DFT results

tin monoxide (F-43m, #216) by DFT-r2SCAN (remark: doubtful: it includes the strain energy of another functional's geometry) → energy relative to the Cmc21 structure 479.0 meV/atom